Relaxed structures from a DFT study of interstitial O near the interface of amorphous HfO2 on amorphous In2O3

They can include metastable forms and reference structures, such as a clean host or a free molecule. Learned potentials proposed many of the starting structures, and made any amorphous part.

A periodic cell (Hf40In52O159, charge -1, net moment 1 μB), relaxed in r2SCAN:
251
Lattice="11 0 0 0 11 0 0 0 26.2338" pbc="T T T"
Hf 7.68 8.353 0.088
O 9.566 7.162 0.221
O 7.733 4.178 0.296
O 5.763 9.455 0.281
O 0.146 4.569 0.379
Hf 5.823 5.264 0.35
In 1.973 5.679 0.51
O 4.056 6.33 0.545
O 1.067 0.751 0.618
In 9.85 0.247 0.672
O 7.709 1.058 0.791
O 2.767 3.63 1.022
O 2.78 9.59 1.125
In 5.744 0.35 1.395
In 4.356 8.202 1.353
In 0.799 2.906 1.458
O 3.791 1.232 1.583
O 8.731 9.461 1.593
O 6.753 7.409 1.773
In 10.706 8.258 1.83
O 9.931 2.03 1.925
In 7.908 2.884 2.058
O 1.501 7.16 2.054
O 5.586 4.63 2.218
In 2.148 0.098 2.462
O 6.074 2.026 2.68
In 4.182 3.044 2.727
O 0.984 4.688 2.942
O 0.252 10.079 3.022
In 7.499 9.06 3.236
O 5.665 10.165 3.235
O 1.389 1.906 3.325
O 8.224 4.655 3.265
O 4.302 7.445 3.371
In 6.462 6.003 3.495
In 10.165 5.345 3.685
O 9.921 7.454 3.69
In 2.385 6.39 3.761
In 10.288 1.436 3.938
O 8.249 1.926 4.085
O 3.478 4.487 4.201
O 2.708 10.506 4.508
In 6.366 0.878 4.561
O 7.068 7.612 4.608
O 4.327 1.969 4.669
In 1.563 3.574 4.7
O 10.412 3.402 4.84
In 4.289 9.003 4.825
O 7.95 10.329 4.89
In 0.804 9.53 5.002
O 2.262 7.991 5.239
In 8.23 3.625 5.395
O 6.373 5.017 5.455
O 1.228 5.574 5.565
O 10.752 0.429 5.677
O 9.21 5.515 5.719
In 8.909 7.543 5.655
In 4.792 3.681 5.828
In 3.212 0.827 6.138
O 6.693 2.372 6.193
O 5.129 10.661 6.165
O 1.851 2.527 6.469
O 10.385 8.856 6.458
O 4.606 7.894 6.645
In 9.007 10.533 6.629
In 10.727 4.908 7.029
In 2.601 6.699 6.973
O 4.15 5.167 7.248
In 6 6.322 7.17
O 7.576 7.891 7.238
In 0.326 1.569 7.537
O 4.222 2.303 7.484
O 9.661 3.065 7.473
O 1.895 10.868 7.614
In 6.026 1.346 7.861
In 5.743 9.302 7.874
O 1.548 4.989 8.139
O 7.425 10.751 8.066
O 10.083 6.442 8.329
O 10.13 0.067 8.38
In 2.963 3.587 8.535
O 7.277 5.13 8.606
O 1.702 7.672 8.568
In 0.381 9.249 8.566
O 4.721 10.923 9.009
In 8.273 7.138 9.103
O 5.912 7.613 9.125
In 8.702 3.475 9.34
O 1.508 2.138 9.375
In 2.672 0.318 9.595
O 6.632 2.356 9.603
In 0.705 6.05 9.715
O 9.575 8.838 9.701
O 10.434 4.365 10.026
In 8.636 10.782 9.982
O 4.037 4.162 10.188
In 6.028 4.456 10.178
O 1.353 9.96 10.435
O 9.335 1.782 10.632
O 6.692 9.978 10.843
In 5.593 0.785 10.852
In 0.356 2.868 11.088
O 7.917 7.288 11.194
In 5.679 7.983 11.174
O 3.613 1.09 11.338
O 7.826 4.243 11.296
O 3.568 7.42 11.272
O 1.672 4.714 11.54
O 0.468 7.14 11.454
O 5.733 5.873 11.74
In 9.691 8.258 11.812
In 1.994 8.596 11.872
In 3.651 5.406 11.957
O 9.04 10.282 12.059
In 8.28 2.57 12.419
O 6.722 1.183 12.503
O 0.971 1.594 12.747
In 7.673 5.836 12.748
O 10.223 3.672 12.872
In 0.224 5.501 12.948
In 3.052 2.219 13.014
O 4.438 3.701 13.122
O 5.829 8.671 13.194
In 7.198 10.25 13.218
O 0.207 9.047 13.287
In 10.485 10.992 13.34
O 9.5 6.786 13.407
O 3.121 9.093 13.556
O 9.264 1.573 14.015
O 7.2 3.517 14.151
O 1.573 3.969 14.24
O 3.983 6.096 14.166
O 3.661 1.028 14.6
Hf 0.118 2.67 14.607
O 6.719 6.044 14.583
O 0.787 6.47 14.731
Hf 4.521 8.109 14.72
O 8.748 9.317 14.675
Hf 5.388 4.345 14.803
In 2.247 10.459 14.827
O 6.897 0.375 15.141
O 0.503 0.567 15.139
Hf 10.445 8.046 15.126
Hf 2.426 5.529 15.52
Hf 7.931 2.24 15.601
O 9.675 3.669 15.639
O 1.199 8.861 15.713
O 3.584 3.879 15.924
O 6.163 8.448 15.853
O 3.86 9.78 16.087
Hf 4.932 0.643 16.197
O 5.895 2.631 16.241
O 9.237 6.564 16.261
O 3.338 7.208 16.332
Hf 7.15 6.862 16.447
Hf 8.092 10.113 16.482
O 9.138 0.875 16.586
O 0.875 2.474 16.608
O 5.692 5.386 16.702
O 10.061 9.419 16.895
Hf 9.393 4.769 17.284
Hf 0.073 0.796 17.42
O 1.733 5.085 17.367
Hf 2.272 8.555 17.378
O 8.035 3.257 17.459
O 6.263 10.753 17.479
O 3.656 1.199 17.619
Hf 2.561 3.146 17.648
O 7.86 8.405 17.747
O 1.51 10.444 17.879
Hf 6.24 4.016 17.997
O 0.664 7.514 18.116
O 7.654 5.637 18.226
O 4.389 3.483 18.536
O 10.605 4.473 18.785
Hf 9.919 8.659 18.801
O 8.501 10.417 18.805
O 1.481 1.702 18.949
O 10.066 1.574 19.072
Hf 6.597 9.679 19.114
O 3.156 9.055 19.194
O 5.858 7.837 19.331
Hf 2.919 0.175 19.362
Hf 1.219 5.85 19.354
O 2.115 3.914 19.63
O 3.168 6.265 19.578
O 9.092 7.176 19.85
O 4.963 10.696 19.893
Hf 0.22 2.957 20.139
O 6.132 4.48 20.063
Hf 7.147 6.388 20.229
O 10.474 9.922 20.276
Hf 8.937 0.593 20.48
Hf 4.089 3.724 20.511
Hf 4.066 7.682 20.487
O 7.196 1.8 20.615
O 0.526 7.444 20.628
O 3.673 1.742 20.734
O 7.247 10.198 21.027
O 0.295 4.947 21.172
O 1.9 10.802 21.173
O 8.453 5.1 21.27
O 9.569 2.502 21.376
Hf 5.572 0.815 21.492
O 5.502 6.655 21.489
Hf 0.879 9.122 21.713
Hf 9.902 6.566 21.757
Hf 7.463 3.475 21.898
O 7.832 7.532 21.931
O 1.079 2.526 22.011
O 3.183 4.733 21.99
O 2.815 8.085 22.004
O 5.351 2.921 22.125
O 9.261 0.172 22.485
O 10.059 8.551 22.618
O 4.166 10.939 22.684
Hf 2.438 1.085 22.825
Hf 8 9.571 22.917
Hf 1.312 4.47 23.026
O 6.512 4.816 23.245
O 0.673 6.49 23.206
O 6.604 0.347 23.262
Hf 10.247 1.864 23.338
Hf 6.535 6.848 23.425
O 6.053 8.851 23.475
O 8.108 2.629 23.57
Hf 4.468 4.409 23.609
O 0.783 0.609 23.783
O 3.002 2.819 23.83
O 1.228 9.044 23.782
O 9.28 6.186 23.861
O 4.569 6.444 23.869
O 10.683 3.781 23.978
Hf 2.693 7.317 23.953
O 8.415 8.074 24.383
O 2.523 5.237 24.507
Hf 4.973 10.283 24.462
Hf 10.597 7.817 24.623
O 3.101 0.4 24.867
Hf 7.534 1.219 24.947
O 3.556 8.88 24.918
O 7.949 10.189 25.046
O 9.572 1.419 25.197
O 5.511 1.038 25.536
O 4.991 3.836 25.495
In 9.431 4.855 25.547
O 6.712 6.704 25.503
O 1.379 7.396 25.598
Hf 1.787 10.032 25.6
In 3.585 2.202 25.87
O 10.806 9.483 26.064

A periodic cell (Hf40In52O159), relaxed in r2SCAN:
251
Lattice="11 0 0 0 11 0 0 0 26.2338" pbc="T T T"
Hf 7.663 8.303 0.082
O 9.609 7.124 0.184
O 7.755 4.213 0.332
O 0.221 4.549 0.345
O 5.817 9.439 0.257
Hf 5.829 5.247 0.352
In 2.013 5.687 0.522
O 4.076 6.337 0.544
O 1.113 0.73 0.632
In 9.899 0.248 0.684
O 7.752 0.998 0.767
O 2.799 3.625 1.04
O 2.854 9.575 1.161
In 5.771 0.333 1.386
In 4.435 8.187 1.392
In 0.837 2.916 1.493
O 3.819 1.216 1.585
O 8.757 9.399 1.574
O 6.758 7.392 1.756
O 9.961 2.032 1.914
In 10.72 8.256 1.877
In 7.935 2.869 2.061
O 1.507 7.153 2.062
O 5.597 4.628 2.224
In 2.184 0.09 2.491
O 6.102 2.012 2.654
In 4.207 3.035 2.734
O 0.996 4.679 2.945
O 0.269 10.081 3.037
In 7.539 9.048 3.243
O 5.695 10.138 3.207
O 1.413 1.896 3.339
O 8.251 4.641 3.271
O 4.323 7.423 3.393
In 6.495 5.97 3.514
In 10.188 5.332 3.727
O 9.921 7.44 3.701
In 2.398 6.38 3.774
In 10.307 1.418 3.937
O 8.269 1.909 4.072
O 3.49 4.473 4.21
O 2.731 10.492 4.516
In 6.383 0.861 4.552
O 7.091 7.596 4.601
O 4.356 1.952 4.659
In 1.577 3.569 4.719
O 10.429 3.379 4.833
In 4.306 8.982 4.843
O 7.968 10.322 4.885
In 0.826 9.534 5.032
O 2.273 7.981 5.247
In 8.263 3.592 5.42
O 6.397 4.996 5.467
O 1.22 5.567 5.565
O 10.764 0.419 5.681
O 9.226 5.496 5.738
In 8.919 7.525 5.679
In 4.812 3.666 5.829
In 3.234 0.817 6.142
O 6.713 2.343 6.185
O 5.147 10.638 6.152
O 1.868 2.517 6.479
O 10.392 8.847 6.464
In 9.016 10.524 6.632
O 4.615 7.875 6.658
In 2.611 6.689 6.985
In 10.732 4.904 7.07
O 4.159 5.15 7.247
In 6.006 6.302 7.182
O 7.576 7.878 7.245
In 0.336 1.555 7.537
O 4.241 2.292 7.477
O 9.65 3.05 7.45
O 1.904 10.85 7.597
In 6.04 1.329 7.855
In 5.754 9.283 7.884
O 1.567 4.991 8.142
O 7.434 10.735 8.067
O 10.099 6.467 8.339
O 10.139 0.056 8.381
In 2.972 3.572 8.529
O 7.283 5.118 8.606
O 1.717 7.668 8.581
In 0.371 9.223 8.575
O 4.727 10.908 8.993
In 8.274 7.127 9.116
O 5.919 7.593 9.136
In 8.693 3.451 9.328
O 1.518 2.123 9.37
In 2.674 0.294 9.579
O 6.639 2.346 9.596
In 0.722 6.045 9.73
O 9.566 8.835 9.711
O 10.446 4.342 9.958
In 8.64 10.776 9.982
O 4.038 4.14 10.193
In 6.029 4.451 10.18
O 1.345 9.955 10.435
O 9.338 1.773 10.63
In 5.599 0.768 10.836
O 6.695 9.966 10.844
In 0.354 2.874 11.071
O 7.913 7.279 11.207
In 5.681 7.97 11.184
O 3.619 1.055 11.321
O 7.834 4.242 11.283
O 3.566 7.416 11.28
O 1.659 4.726 11.522
O 0.459 7.145 11.462
O 5.729 5.858 11.752
In 9.682 8.261 11.82
In 3.643 5.401 11.95
In 1.991 8.596 11.871
O 9.034 10.287 12.064
In 8.272 2.567 12.406
O 6.709 1.186 12.497
O 0.979 1.613 12.741
O 10.219 3.681 12.849
In 7.677 5.819 12.754
In 3.069 2.19 12.978
In 0.223 5.509 12.958
O 4.409 3.704 13.128
O 5.816 8.679 13.2
In 7.189 10.254 13.213
In 10.491 0.016 13.316
O 0.196 9.064 13.292
O 9.495 6.788 13.417
O 3.107 9.096 13.562
O 9.259 1.586 14.007
O 7.186 3.538 14.136
O 1.541 4.017 14.245
O 3.979 6.105 14.175
O 3.652 1.032 14.591
Hf 0.113 2.69 14.594
O 6.714 6.06 14.583
O 0.785 6.505 14.731
Hf 4.511 8.119 14.721
O 8.719 9.313 14.681
Hf 5.369 4.365 14.797
In 2.232 10.468 14.822
O 6.884 0.394 15.136
O 0.495 0.587 15.132
Hf 10.434 8.062 15.117
Hf 2.412 5.552 15.522
Hf 7.92 2.26 15.584
O 9.664 3.689 15.621
O 1.181 8.882 15.723
O 3.565 3.897 15.93
O 6.145 8.46 15.868
O 3.84 9.798 16.096
Hf 4.917 0.662 16.186
O 5.881 2.65 16.235
O 9.233 6.583 16.269
O 3.325 7.226 16.339
Hf 7.141 6.875 16.435
Hf 8.076 10.136 16.472
O 9.123 0.896 16.579
O 0.859 2.497 16.604
O 5.682 5.401 16.701
O 10.05 9.456 16.892
Hf 9.39 4.78 17.27
Hf 0.059 0.815 17.406
O 8.026 3.275 17.444
O 1.709 5.111 17.372
Hf 2.264 8.581 17.374
O 6.243 10.767 17.469
O 3.642 1.226 17.613
Hf 2.545 3.17 17.643
O 7.854 8.42 17.757
O 1.497 10.468 17.885
Hf 6.224 4.021 17.985
O 0.652 7.548 18.137
O 7.643 5.646 18.219
O 4.371 3.511 18.543
O 10.586 4.488 18.793
Hf 9.893 8.686 18.774
O 8.477 10.445 18.798
O 1.466 1.728 18.948
O 10.057 1.592 19.07
Hf 6.576 9.696 19.098
O 3.148 9.07 19.203
Hf 2.907 0.204 19.346
Hf 1.201 5.873 19.35
O 5.85 7.849 19.346
O 2.092 3.936 19.635
O 3.156 6.267 19.588
O 9.122 7.148 19.823
O 4.949 10.729 19.882
Hf 0.204 2.981 20.133
O 6.145 4.478 20.062
Hf 7.147 6.385 20.19
O 10.442 9.925 20.277
Hf 8.913 0.625 20.464
Hf 4.066 3.751 20.514
Hf 4.05 7.692 20.478
O 7.171 1.814 20.622
O 3.647 1.766 20.737
O 0.536 7.473 20.666
O 7.224 10.22 21.01
O 0.273 4.994 21.177
O 1.883 10.835 21.161
O 9.535 2.541 21.364
O 8.424 5.151 21.356
Hf 5.55 0.825 21.487
O 5.488 6.622 21.471
Hf 9.893 6.627 21.716
Hf 0.869 9.173 21.711
Hf 7.439 3.479 21.915
O 7.805 7.594 21.869
O 1.035 2.579 22.041
O 3.135 4.724 22.011
O 2.805 8.089 22.01
O 5.321 2.925 22.129
O 9.233 0.196 22.466
O 10.056 8.593 22.644
O 4.146 10.938 22.675
Hf 2.416 1.107 22.824
Hf 7.996 9.541 22.841
Hf 1.248 4.504 23.039
O 6.594 0.28 23.258
Hf 10.213 1.896 23.319
O 6.481 4.778 23.281
O 0.542 6.489 23.279
Hf 6.481 6.81 23.359
O 6.082 8.815 23.501
O 8.057 2.559 23.566
Hf 4.429 4.378 23.622
O 0.752 0.633 23.732
O 4.548 6.428 23.848
O 1.252 9.076 23.792
O 2.978 2.812 23.868
O 8.986 6.48 23.914
Hf 2.713 7.331 23.949
O 10.533 3.885 23.95
O 8.47 7.819 24.305
Hf 4.971 10.278 24.434
O 2.489 5.257 24.502
Hf 10.681 7.909 24.654
O 3.1 0.387 24.866
Hf 7.583 1.099 24.921
O 3.587 8.863 24.922
O 8.066 10.021 24.964
O 9.594 1.385 25.182
O 5.546 1 25.522
O 4.978 3.824 25.507
O 6.685 6.694 25.476
O 1.425 7.434 25.607
In 9.46 4.922 25.65
Hf 1.854 10.009 25.668
In 3.596 2.179 25.889
O 10.861 9.479 26.107

A periodic cell (Hf40In52O159, charge +1, net moment 1 μB), relaxed in r2SCAN:
251
Lattice="11 0 0 0 11 0 0 0 26.2338" pbc="T T T"
O 7.799 3.567 0.011
Hf 5.696 5.433 0.318
O 9.705 7.117 0.276
Hf 7.864 7.954 0.268
O 3.957 6.37 0.444
O 1.011 0.887 0.54
O 10.957 4.549 0.451
In 1.822 5.614 0.528
In 9.768 0.2 0.7
O 7.673 0.869 0.813
O 2.683 3.67 0.971
O 5.642 9.344 1.054
O 2.639 9.799 1.082
In 0.728 2.889 1.427
In 5.649 0.424 1.528
O 6.746 6.853 1.53
In 3.766 8.143 1.461
O 3.726 1.332 1.626
O 8.684 9.318 1.659
O 9.869 1.959 1.936
In 10.832 8.328 1.894
O 1.739 7.298 2.031
In 7.9 2.859 2.109
O 5.531 4.58 2.102
In 2.083 0.205 2.498
O 6.069 2.063 2.735
In 4.152 3.102 2.754
O 1.03 4.829 2.902
O 8.219 4.684 3.135
O 0.213 10.17 3.056
O 1.336 1.996 3.305
In 7.434 9.298 3.299
O 4.308 7.467 3.408
O 5.583 10.291 3.446
In 6.436 5.945 3.458
In 10.134 5.333 3.617
O 10.185 7.445 3.72
In 2.355 6.419 3.852
In 10.25 1.457 3.976
O 8.223 2.005 4.16
O 3.483 4.535 4.215
O 7.233 7.61 4.372
O 2.672 10.579 4.519
In 6.324 0.984 4.68
O 4.305 2.036 4.703
In 1.553 3.63 4.697
O 10.418 3.452 4.76
In 4.254 9.077 4.859
O 7.933 10.442 4.954
In 0.795 9.592 5.054
O 2.261 8.057 5.274
O 6.382 5.061 5.425
In 8.261 3.651 5.513
O 1.271 5.604 5.602
In 8.956 7.567 5.592
O 10.725 0.467 5.708
O 9.235 5.538 5.678
In 4.78 3.742 5.872
In 3.181 0.888 6.18
O 6.663 2.457 6.278
O 5.091 10.752 6.254
O 1.808 2.566 6.458
O 10.372 8.889 6.469
O 4.627 7.954 6.64
In 8.992 10.54 6.696
In 10.742 4.981 7.046
In 2.627 6.757 7.021
In 6.019 6.37 7.172
O 7.591 7.906 7.154
O 4.177 5.236 7.271
O 9.627 3.137 7.425
O 4.185 2.361 7.515
In 0.309 1.611 7.556
O 1.871 10.904 7.637
In 5.979 1.386 7.922
In 5.709 9.364 7.909
O 7.397 10.786 8.101
O 1.567 5.045 8.151
O 10.096 6.498 8.335
O 10.116 0.12 8.409
In 2.948 3.63 8.59
O 7.284 5.165 8.598
O 1.708 7.726 8.597
In 0.379 9.295 8.599
In 8.273 7.197 9.076
O 5.958 7.664 9.11
O 4.692 10.965 9.065
In 8.693 3.511 9.343
O 1.49 2.176 9.381
In 2.649 0.362 9.635
O 6.622 2.393 9.641
In 0.71 6.083 9.732
O 9.556 8.886 9.691
O 10.45 4.376 9.983
In 8.609 10.826 10.008
O 4.046 4.206 10.208
In 6.037 4.498 10.185
O 1.329 10.002 10.468
O 9.325 1.821 10.636
In 5.561 0.832 10.91
O 6.666 10.017 10.873
In 0.343 2.895 11.097
O 7.923 7.323 11.18
In 5.681 8.017 11.173
O 7.838 4.282 11.304
O 3.573 7.449 11.252
O 3.582 1.155 11.372
O 1.668 4.75 11.536
O 0.463 7.175 11.459
O 5.737 5.914 11.738
In 9.689 8.288 11.806
In 2.001 8.618 11.871
In 3.657 5.438 11.967
O 9.038 10.304 12.063
In 8.279 2.604 12.43
O 6.733 1.207 12.529
O 0.952 1.608 12.747
In 7.673 5.883 12.738
O 10.23 3.697 12.88
In 0.221 5.525 12.942
In 3.027 2.274 13.064
O 4.461 3.72 13.122
O 5.832 8.676 13.206
In 7.196 10.26 13.215
In 10.504 0.02 13.31
O 0.205 9.066 13.298
O 9.504 6.81 13.407
O 3.123 9.093 13.561
O 9.272 1.586 14.018
O 7.213 3.522 14.171
O 1.615 3.935 14.224
O 3.977 6.105 14.163
O 3.647 1.036 14.615
Hf 0.122 2.675 14.607
O 6.718 6.052 14.578
O 0.783 6.446 14.741
Hf 4.527 8.112 14.72
O 8.726 9.296 14.673
Hf 5.407 4.346 14.798
In 2.244 10.451 14.831
O 6.893 0.375 15.146
O 0.501 0.565 15.142
Hf 10.442 8.046 15.107
Hf 2.436 5.526 15.516
Hf 7.94 2.233 15.606
O 9.691 3.67 15.65
O 1.203 8.837 15.719
O 3.597 3.876 15.934
O 6.167 8.445 15.865
O 3.861 9.773 16.09
Hf 4.934 0.638 16.185
O 5.905 2.626 16.255
O 9.242 6.562 16.278
O 3.346 7.195 16.342
Hf 7.152 6.856 16.438
Hf 8.081 10.1 16.462
O 9.136 0.858 16.587
O 0.889 2.466 16.614
O 5.704 5.38 16.705
O 10.061 9.419 16.878
Hf 9.405 4.764 17.288
Hf 0.084 0.772 17.388
O 1.739 5.075 17.37
Hf 2.273 8.539 17.376
O 8.049 3.257 17.466
O 6.256 10.734 17.475
O 3.669 1.188 17.629
Hf 2.579 3.133 17.631
O 7.858 8.394 17.752
O 1.535 10.437 17.858
Hf 6.247 4.001 17.986
O 0.663 7.505 18.146
O 7.649 5.634 18.249
O 4.409 3.454 18.548
O 10.61 4.466 18.803
Hf 9.899 8.634 18.757
O 8.495 10.397 18.809
O 10.076 1.564 19.048
O 1.495 1.675 18.96
Hf 6.587 9.672 19.103
O 3.156 9.052 19.216
Hf 2.931 0.166 19.347
Hf 1.238 5.817 19.344
O 5.852 7.834 19.368
O 2.141 3.89 19.628
O 3.175 6.269 19.571
O 9.063 7.199 19.885
O 4.981 10.722 19.893
Hf 0.239 2.925 20.123
O 6.151 4.449 20.087
Hf 7.144 6.37 20.211
O 10.518 9.869 20.226
Hf 8.96 0.578 20.43
Hf 4.108 3.667 20.511
Hf 4.031 7.684 20.503
O 7.232 1.784 20.609
O 0.555 7.373 20.674
O 3.677 1.702 20.781
O 7.221 10.212 21.046
O 0.323 4.882 21.201
O 8.474 5.087 21.246
O 1.93 10.745 21.206
O 9.598 2.457 21.386
Hf 5.646 0.765 21.511
O 5.481 6.655 21.489
Hf 9.919 6.521 21.745
Hf 0.86 9.088 21.701
Hf 7.478 3.472 21.85
O 1.102 2.439 21.982
O 3.214 4.711 21.972
O 7.871 7.487 22.046
O 2.789 8.014 22.081
O 5.387 2.828 22.161
O 9.346 0.08 22.386
O 10.05 8.499 22.608
O 4.254 10.903 22.675
Hf 2.49 1.06 22.778
Hf 8.075 9.512 22.867
Hf 1.355 4.354 23.007
O 6.463 4.81 23.121
O 0.546 6.41 23.231
Hf 10.22 1.737 23.315
Hf 6.426 6.843 23.367
O 6.124 8.871 23.437
O 6.786 0.347 23.517
O 8.227 2.807 23.59
Hf 4.466 4.378 23.597
O 0.832 0.576 23.835
O 2.978 2.833 23.79
O 1.187 9.024 23.825
O 9.5 6.155 23.905
O 4.566 6.428 23.993
O 10.82 3.567 24.056
Hf 2.691 7.341 24.066
O 2.496 5.228 24.472
Hf 5.02 10.315 24.466
Hf 10.542 7.909 24.69
O 8.606 8.834 24.735
O 3.167 0.472 24.808
O 9.318 1.046 25.048
O 3.543 8.938 24.994
Hf 7.406 1.71 25.138
In 9.405 4.582 25.342
O 7.078 6.408 25.29
O 5.037 3.807 25.464
Hf 1.726 10.229 25.51
O 1.328 7.323 25.618
O 5.476 1.004 25.663
In 3.554 2.255 25.875
O 6.191 9.194 25.935
O 10.871 9.508 26.216

A periodic cell (Hf40In52O159, charge +1, net moment 1 μB), relaxed in r2SCAN:
251
Lattice="11 0 0 0 11 0 0 0 26.2338" pbc="T T T"
Hf 5.617 5.502 0.331
O 9.7 7.084 0.296
Hf 7.885 7.947 0.258
O 10.95 4.54 0.431
In 1.805 5.605 0.463
O 3.881 6.382 0.475
O 1.019 0.877 0.567
O 5.19 9.622 0.608
In 9.779 0.191 0.653
O 7.692 0.902 0.807
O 2.684 3.663 1.006
O 2.564 9.74 1.11
In 0.716 2.876 1.395
In 5.723 0.476 1.503
In 3.75 8.138 1.497
O 6.56 7.118 1.585
O 3.792 1.345 1.659
O 8.708 9.318 1.674
O 9.861 1.94 1.917
In 10.841 8.336 1.867
In 7.943 2.957 2.018
O 5.556 4.607 2.12
O 1.702 7.259 2.051
In 2.104 0.216 2.464
In 4.165 3.132 2.739
O 6.182 2.077 2.823
O 0.978 4.794 2.946
O 8.224 4.864 2.893
O 0.179 10.218 3.091
O 1.327 1.977 3.302
In 7.495 9.288 3.319
In 6.454 6.01 3.441
O 4.272 7.453 3.443
O 5.625 10.245 3.358
In 10.088 5.353 3.571
O 10.205 7.476 3.751
In 10.274 1.298 3.89
In 2.307 6.395 3.862
O 8.346 2.253 4.128
O 3.448 4.521 4.22
O 7.25 7.639 4.446
O 2.667 10.55 4.507
In 6.222 0.935 4.676
O 4.274 2.029 4.683
O 10.293 3.364 4.655
In 1.501 3.599 4.676
O 8.006 10.649 4.832
In 4.236 9.052 4.863
In 0.787 9.565 5.049
O 2.236 8.022 5.302
O 6.41 5.043 5.415
O 1.232 5.55 5.621
In 8.998 7.527 5.633
O 10.72 0.469 5.713
In 8.236 3.676 5.692
O 9.282 5.501 5.675
In 4.762 3.749 5.84
In 3.147 0.88 6.161
O 6.655 2.388 6.237
O 5.067 10.719 6.207
O 1.766 2.566 6.443
O 10.354 8.909 6.478
O 4.627 7.951 6.657
In 8.973 10.557 6.668
In 2.638 6.747 7.039
In 10.763 4.982 7.125
In 6.027 6.371 7.172
O 7.609 7.894 7.168
O 4.197 5.23 7.256
O 9.604 3.142 7.416
O 4.171 2.359 7.476
In 0.305 1.585 7.564
O 1.863 10.902 7.63
In 5.958 1.383 7.922
In 5.699 9.352 7.937
O 7.376 10.778 8.052
O 1.614 5.062 8.173
O 10.119 6.531 8.35
O 10.09 0.116 8.405
In 2.96 3.612 8.603
O 7.3 5.14 8.573
O 1.714 7.732 8.601
In 0.359 9.278 8.61
O 4.676 10.965 9.036
In 8.28 7.193 9.094
O 5.958 7.634 9.112
O 1.496 2.167 9.373
In 8.69 3.486 9.369
In 2.639 0.347 9.64
O 6.615 2.388 9.628
O 9.55 8.886 9.706
In 0.751 6.083 9.767
O 10.49 4.34 9.888
In 8.599 10.816 10.014
O 4.057 4.207 10.208
In 6.045 4.505 10.183
O 1.325 9.989 10.466
O 9.322 1.813 10.637
O 6.664 10.009 10.797
In 5.563 0.812 10.912
In 0.349 2.901 11.101
O 7.926 7.311 11.187
O 3.57 7.443 11.249
In 5.685 8.009 11.18
O 7.849 4.276 11.294
O 3.588 1.153 11.359
O 1.664 4.766 11.52
O 0.46 7.177 11.475
O 5.745 5.909 11.738
In 9.687 8.286 11.831
In 2.002 8.617 11.891
In 3.664 5.436 11.985
O 9.028 10.301 12.071
In 8.28 2.599 12.443
O 6.747 1.183 12.518
O 0.962 1.612 12.742
In 7.679 5.871 12.755
O 10.233 3.702 12.856
In 0.231 5.527 12.973
In 3.038 2.265 13.07
O 4.466 3.717 13.118
O 5.845 8.692 13.189
In 10.499 0.008 13.334
O 0.216 9.064 13.299
In 7.214 10.26 13.264
O 9.505 6.804 13.417
O 3.143 9.103 13.558
O 9.285 1.591 14.019
O 7.221 3.516 14.165
O 1.611 3.953 14.213
O 3.982 6.109 14.158
O 3.668 1.037 14.616
Hf 0.134 2.674 14.615
O 6.716 6.048 14.582
Hf 4.54 8.119 14.73
O 8.76 9.322 14.679
Hf 5.412 4.341 14.811
O 0.793 6.455 14.759
In 2.264 10.457 14.841
O 0.518 0.57 15.138
Hf 10.458 8.056 15.141
O 6.914 0.379 15.159
Hf 2.449 5.53 15.531
Hf 7.956 2.235 15.62
O 9.7 3.673 15.646
O 1.224 8.851 15.719
O 6.197 8.454 15.843
O 3.606 3.875 15.926
O 3.888 9.775 16.083
Hf 4.947 0.641 16.204
O 5.919 2.631 16.255
O 9.246 6.561 16.273
O 3.365 7.204 16.336
Hf 7.164 6.858 16.452
Hf 8.102 10.1 16.492
O 9.159 0.859 16.589
O 0.908 2.47 16.605
O 5.714 5.378 16.71
O 10.071 9.394 16.89
Hf 9.415 4.766 17.295
Hf 0.108 0.782 17.405
O 1.762 5.074 17.375
Hf 2.287 8.539 17.391
O 8.063 3.253 17.473
O 6.27 10.74 17.489
O 3.688 1.189 17.639
Hf 2.591 3.138 17.651
O 7.86 8.389 17.757
O 1.549 10.438 17.864
Hf 6.261 4.004 18.001
O 0.677 7.497 18.12
O 7.666 5.632 18.245
O 4.419 3.464 18.554
O 10.631 4.46 18.792
Hf 9.929 8.619 18.793
O 8.511 10.392 18.808
O 10.097 1.566 19.047
O 1.515 1.685 18.953
Hf 6.599 9.676 19.122
O 3.185 9.058 19.201
Hf 2.948 0.163 19.375
Hf 1.24 5.83 19.361
O 5.869 7.838 19.368
O 2.155 3.899 19.643
O 3.173 6.287 19.566
O 9.081 7.186 19.891
O 4.989 10.706 19.93
Hf 0.257 2.929 20.135
O 6.165 4.448 20.088
Hf 7.165 6.386 20.221
O 10.533 9.889 20.228
Hf 8.973 0.581 20.435
Hf 4.123 3.667 20.526
Hf 4.059 7.685 20.506
O 7.24 1.786 20.611
O 0.54 7.395 20.638
O 3.695 1.705 20.786
O 7.239 10.229 21.046
O 0.314 4.889 21.194
O 1.949 10.753 21.214
O 8.475 5.096 21.255
O 9.615 2.459 21.372
Hf 5.664 0.76 21.548
O 5.493 6.632 21.496
Hf 0.868 9.082 21.7
Hf 7.484 3.478 21.841
Hf 9.932 6.502 21.809
O 1.117 2.445 21.992
O 3.23 4.72 21.989
O 7.839 7.535 21.994
O 2.812 8.072 22.038
O 5.405 2.837 22.165
O 9.365 0.084 22.385
O 10.039 8.486 22.6
O 4.278 10.95 22.745
Hf 2.51 1.067 22.807
Hf 8.064 9.518 22.874
Hf 1.361 4.415 23.01
O 6.487 4.795 23.164
O 0.717 6.448 23.195
Hf 10.251 1.745 23.299
Hf 6.481 6.83 23.373
O 6.111 8.855 23.441
O 6.815 0.327 23.516
O 8.254 2.792 23.557
Hf 4.487 4.386 23.612
O 3.026 2.821 23.804
O 1.146 9.017 23.8
O 0.853 0.575 23.853
O 9.311 6.206 23.879
O 10.828 3.592 24.031
O 4.577 6.43 23.979
Hf 2.648 7.3 23.985
O 2.517 5.202 24.52
Hf 5.019 10.282 24.546
Hf 10.527 7.807 24.639
O 8.589 8.833 24.751
O 3.163 0.456 24.885
O 3.486 8.926 24.9
O 9.346 1.043 25.029
Hf 7.433 1.714 25.093
In 9.404 4.648 25.262
O 6.975 6.463 25.375
O 5.008 3.884 25.516
Hf 1.724 10.162 25.471
O 5.497 1.122 25.623
O 1.319 7.346 25.611
In 3.574 2.262 25.877
O 6.361 9.391 25.991
O 7.84 3.568 26.18
O 10.862 9.489 26.222
